Calculated properties

Crystal; Case; Method; Remark; Result
gaseous [Mo(OEt)4]2; -; PBE0-D3(BJ); a ground state's spin is unsure; "shortest centre–ligand Mo–O bond length 1.885 Å; maximum Mo-O distance between the central atom and its ligands 2.211 Å; intrinsic atomic orbital charge on the central Mo 1.56 e; Q_Bader of the central Mo 2.27 e; internuclear distance between the central atoms 3.313 Å"
gaseous MoO2ClBr⁺; doublet, cation of: bromochlorodioxomolybdenum; ωB97X-D3(BJ); -; "shortest center-to-ligand Mo-O distance 1.642 Å; longest Mo–O distance from the central atom to a ligand 1.649 Å; distance between Mo and Cl 2.198 Å; distance between Mo and Br 2.579 Å; ∠Br–Mo–Cl 117 °; min ∠Br-Mo-O 99 °"
gaseous MoO2(OiPr)⁺; singlet, cation of: isopropoxodioxomolybdenum; ωB97X-D3(BJ); -; "shortest center-to-ligand Mo-O distance 1.650 Å; longest Mo–O distance from the central atom to a ligand 1.775 Å; minimum O-Mo-O angle 106 °; maximum O-Mo-O angle 109 °"
gaseous MoO(OMe)2; name: dimethoxooxomolybdenum; ωB97X-D3(BJ); a ground state's spin is unsure; "shortest center-to-ligand Mo-O distance 1.661 Å; longest Mo–O distance from the central atom to a ligand 1.826 Å; minimum O-Mo-O angle 116 °; maximum O-Mo-O angle 128 °"
gaseous MoO2(OEt)⁻; singlet, anion of: ethoxodioxomolybdenum; ωB97X-D3(BJ); -; "shortest center-to-ligand Mo-O distance 1.715 Å; longest Mo–O distance from the central atom to a ligand 1.913 Å; minimum O-Mo-O angle 117 °; maximum O-Mo-O angle 122 °"